Simulation summary

Q: What does transition-state theory on r²SCAN+rVV10 give for the reaction Mg-O + NH3 → Mg-NH2 + H-O of one molecule with one Mg-O bond in non-crystalline MgSiO<sub>3</sub> (at a representative 2.19 Å Mg–O bond, with the attacked Mg coordinated by 6 O, and the leaving O by 1 Si and 3 Mg at 90°, 90° and 99° to that bond) (remark: not checked against measurements; a learned potential made the glass; other bonds change too; may be several orders of magnitude too high; the search is unsure in glasses with a metal; includes the molecule's move from another atom, where it may react more easily; leaves out any barrier to the bond's final parting; a higher saddle may lie on the way; no tunnelling or back reaction)?
A: The log10 of the rate constant in s⁻¹ (once the molecule is beside the bond, 25 °C) is -33.3.

Q: What does transition-state theory on r²SCAN+rVV10 give for the reaction La-O + H2 → La-H + H-O of one molecule with one La-O bond in non-crystalline LaAlO<sub>3</sub> (at a representative 2.68 Å La–O bond, with the attacked La coordinated by 6 O, and the leaving O by 1 Al and 3 La at 92°, 100° and 141° to that bond) (remark: not checked against measurements; a learned potential made the glass; other bonds change too; the search is unsure in glasses with a metal; the attacked bond doesn't fully break; no tunnelling or back reaction)?
A: The log10 of the rate constant in s⁻¹ (once the molecule is beside the bond, 400 °C) is 4.5, the log10 of the rate per bond in s⁻¹ (in equilibrium with the gas at 1 bar, 400 °C) is -9.3, the log10 of the rate constant in s⁻¹ (once the molecule is beside the bond, 900 °C) is 7.9 and the log10 of the rate per bond in s⁻¹ (in equilibrium with the gas at 1 bar, 900 °C) is -2.6.

Q: What does r²SCAN+rVV10 + harmonic transition-state theory on rescaled rev-vdW-DF2 geometries and vibrations give for F in-diffusion at Si-terminated PtSi(011) (in the b < a < c setting, the least strongly adsorbed atom of 5.1 F atoms/nm² (4 atoms/cell), the others still on the surface, from the most stable site in the top 2.37 Å to the most stable site 2.37 to 4.73 Å below the surface) (remark: not checked against measurements)?
A: The log10 of the rate constant in s⁻¹ (200 °C) is -9.4, the log10 of the rate constant in s⁻¹ (300 °C) is -5.5 and the log10 of the rate constant in s⁻¹ (400 °C) is -2.8.

Task: estimate the r²SCAN+rVV10 + harmonic transition-state theory on rescaled rev-vdW-DF2 geometries and vibrations result for inward hopping of H at the Ru (10-11) facet (most weakly bound H of a 10.6 atoms/nm² adlayer (7 per cell), others left on the surface, from its most stable site ≤2.15 Å deep to the most stable one 2.15–4.3 Å deep, no tunneling) (remark: not checked against measurements).
Answer: log10 of the rate constant in s⁻¹ (200 °C) 4.8, log10 of the rate constant in s⁻¹ (300 °C) 6.2 and log10 of the rate constant in s⁻¹ (400 °C) 7.3

Q: What does transition-state theory on r²SCAN+rVV10 give for the reaction Al-O + H2 → Al-H + H-O of one molecule with one Al-O bond in amorphous Zr2Al2O7 (at one 1.81 Å bond picked for a low product, with the attacked Al bonded to 5 O, and the leaving O to 2 Al and 1 Zr at angles of 104° and 136° to the bond) (remark: not checked against measurements; a learned potential made the glass; may be several orders of magnitude too high; the search is unsure in glasses with a metal; the attacked bond doesn't fully break; no tunnelling or back reaction)?
A: The log10 of the rate constant in s⁻¹ (once the molecule is beside the bond, 25 °C) is -0.1 and the log10 of the rate per bond in s⁻¹ (in equilibrium with the gas at 1 bar, 25 °C) is -25.0.

Task: estimate the transition-state theory on r²SCAN+rVV10 result for the reaction Ta-N + H2 → Ta-H + H-N of one molecule with one Ta-N bond in non-crystalline Ta<sub>3</sub>N<sub>5</sub> (one representative bond of length 2.15 Å between the attacked Ta (bound to 6 N) and the departing N (bound to 4 Ta, at 77°, 103° and 163° to the bond)) (remark: not checked against measurements; a learned potential made the glass; other bonds change too; may be several orders of magnitude too high; the search is unsure in glasses with a metal; the attacked bond doesn't fully break; no tunnelling or back reaction).
Answer: log10 of the rate constant in s⁻¹ (once the molecule is beside the bond, 25 °C) 11.0 and log10 of the rate per bond in s⁻¹ (in equilibrium with the gas at 1 bar, 25 °C) -25.5

Q: What does rev-vdW-DF2 + harmonic transition-state theory give for N diffusion into the Si/Ti-terminated TiSi(210) surface (axes b < c < a, 1.0 N atoms/nm², from its most stable site on the surface to that up to 2.15 Å deep) (remark: not checked against measurements; a lower route may have been missed)?
A: The log10 of the rate constant in s⁻¹ (200 °C) is 1.3, the log10 of the rate constant in s⁻¹ (300 °C) is 3.4 and the log10 of the rate constant in s⁻¹ (400 °C) is 4.8.

Q: What does RPBE + harmonic transition-state theory on rescaled rev-vdW-DF2 geometries and vibrations give for hydrogen outdiffusion at the molybdenum (100) surface (weakest-bound adatom at 10.1 H/nm² coverage (8 per cell), other adatoms staying on the surface, most stable site within 2.15 Å below the surface → most stable surface site, tunneling neglected) (remark: not checked against measurements; the saddle leads to a state with another adatom moved; almost no barrier, so only a formal rate)?
A: The log10 of the rate constant in s⁻¹ (200 °C) is 13.0, the log10 of the rate constant in s⁻¹ (300 °C) is 13.1 and the log10 of the rate constant in s⁻¹ (400 °C) is 13.1.

Task: estimate the RPBE + harmonic transition-state theory on rescaled rev-vdW-DF2 geometries and vibrations result for N diffusing inward at the Si-terminated C49-TiSi<sub>2</sub>(021) surface (axes a < c < b, 1.2 N atoms/nm², from its most stable site up to 2.37 Å deep to that 2.37 to 4.73 Å deep) (remark: not checked against measurements; the real surface would probably be partly covered by its own adatoms).
Answer: log10 of the rate constant in s⁻¹ (200 °C) -3.1, log10 of the rate constant in s⁻¹ (300 °C) -0.3 and log10 of the rate constant in s⁻¹ (400 °C) 1.7

Q: What does r²SCAN+rVV10 + harmonic transition-state theory on rescaled rev-vdW-DF2 geometries and vibrations give for N in-diffusion at Sc-terminated ScSi(010) (a, b, c with c < a < b, 5.2 atoms of N per nm² adsorbed (3 per cell), weakest-bound atom's move from its most favourable surface site to its most favourable site at most 2.15 Å below the surface, the others remaining on the surface) (remark: not checked against measurements; a lower route may have been missed)?
A: The log10 of the rate constant in s⁻¹ (200 °C) is 6.9, the log10 of the rate constant in s⁻¹ (300 °C) is 7.9 and the log10 of the rate constant in s⁻¹ (400 °C) is 8.6.

Task: estimate the BEEF-vdW + harmonic transition-state theory on rescaled rev-vdW-DF2 geometries and vibrations result for O diffusion into the Al/Ir-terminated IrAl(110) surface (5.9 oxygen adatoms per square nanometer (3 per cell), all left on the surface but the most weakly bound, which moves from its best surface site to its best buried site no deeper than 2.15 Å) (remark: not checked against measurements; rough, as the saddle is mainly a motion of other atoms; the saddle leads to a state with another adatom moved).
Answer: log10 of the rate constant in s⁻¹ (200 °C) -15.6, log10 of the rate constant in s⁻¹ (300 °C) -10.6 and log10 of the rate constant in s⁻¹ (400 °C) -7.1

Task: estimate the RPBE + harmonic transition-state theory on rescaled rev-vdW-DF2 geometries and vibrations result for O diffusion into the Si/Ti-terminated Ti<sub>5</sub>Si<sub>3</sub>(0001) surface (adsorbed oxygen at 10.4 atoms per nm² (5 per cell), only the most loosely bound atom below the surface, moving from its most favorable site at most 2.15 Å deep to the most favorable one between 2.15 and 4.3 Å deep) (remark: not checked against measurements).
Answer: log10 of the rate constant in s⁻¹ (200 °C) -9.2, log10 of the rate constant in s⁻¹ (300 °C) -5.3 and log10 of the rate constant in s⁻¹ (400 °C) -2.6

Task: estimate the transition-state theory on r²SCAN+rVV10 result for the reaction Si-O + HF → Si-F + H-O of one molecule with one Si-O bond in amorphous CaMgSi2O6 (at one 1.65 Å bond picked as typical, with the attacked Si bonded to 4 O, and the leaving O to 2 Si at an angle of 121° to the bond) (remark: not checked against measurements; a learned potential made the glass; other bonds change too; the search is unsure in glasses with a metal; includes the molecule's move from another atom, where it may react more easily; rough, as the saddle's unstable mode wasn't resolved; no tunnelling or back reaction).
Answer: log10 of the rate constant in s⁻¹ (once the molecule is beside the bond, 400 °C) -1.0 and log10 of the rate constant in s⁻¹ (once the molecule is beside the bond, 900 °C) 4.9

Task: estimate the rev-vdW-DF2 + harmonic transition-state theory result for outdiffusion of atomic nitrogen at the aluminum/nickel-terminated NiAl(110) surface (nitrogen overlayer of 5.7 atoms/nm² (4 per cell), most loosely bound atom migrating from its most stable interstitial site in the top 2.15 Å to its most stable adsorption site, others left adsorbed) (remark: not checked against measurements).
Answer: log10 of the rate constant in s⁻¹ (200 °C) 2.7, log10 of the rate constant in s⁻¹ (300 °C) 4.5 and log10 of the rate constant in s⁻¹ (400 °C) 5.8

Q: What does transition-state theory on r²SCAN+rVV10 give for the reaction Ge-Ge + HCl → Ge-Cl + H-Ge of one molecule with one Ge-Ge bond in non-crystalline GeSe (one 2.6 Å site chosen for a low transition-state energy, attacked Ge having 3 Se and 1 Ge nearest neighbours, leaving Ge having 2 Se and 1 Ge, at angles of 92° and 93° to the bond) (remark: not checked against measurements; a learned potential made the glass; may be several orders of magnitude too high; the highest of 2 saddles; the attacked bond doesn't fully break; no tunnelling or back reaction)?
A: The log10 of the rate constant in s⁻¹ (once the molecule is beside the bond, 25 °C) is 2.0 and the log10 of the rate per bond in s⁻¹ (in equilibrium with the gas at 1 bar, 25 °C) is -6.3.

Task: estimate the BEEF-vdW + harmonic transition-state theory on rescaled rev-vdW-DF2 geometries and vibrations result for oxygen diffusion toward the stepped Ir(211) surface from below (initial state: most stable site 2.15–4.3 Å deep, final state: most stable subsurface site down to 2.15 Å, moving atom: the most weakly adsorbed of 11 O per cell (15.1 nm⁻²), others remain adsorbed) (remark: not checked against measurements).
Answer: log10 of the rate constant in s⁻¹ (200 °C) -2.9, log10 of the rate constant in s⁻¹ (300 °C) 0.0 and log10 of the rate constant in s⁻¹ (400 °C) 2.0